First-principles data

[Ce(C2HO4)(H2O)8]3+ (solvent: water), capped square antiprismatic, singlet, ligand bound by 1 carboxyl O, protonated at carboxyl O; ligand, in any protonation state: oxalate by ωB97M-V/SMD//B3LYP-D4 with no outer waters -> IAO net charge q(Ce) 1.50 e, total IAO charge on the oxalate ligand -0.36 e, mean q_IAO per H₂O ligand 0.23 e, partial charge on the most positive H atom from intrinsic atomic orbital analysis 0.443 e